Simulation summary

formula  case  method  remark  shortest N–Ta bond [Å]  maximum bond distance r_max(N–Ta) [Å]  distance from surface N to the bonded Mo atom of the adsorbate [Å]
uncovered, distorted (100) face of TaN in its cubic phase  surface N atom (bonded to 5 Ta, and to Mo of the adsorbate; 0.6 Å below the adsorbate-free surface's top heavy atom) beside reacted MoOCl4 (split into Cl4Mo (on N and Ta) and O (on Ta)), θ = 0.65 nm⁻²  r2SCAN+rVV10  the thin slab distorts; the surface is metastable, as it has a lower form; other products may be lower  2.17  2.25  2.19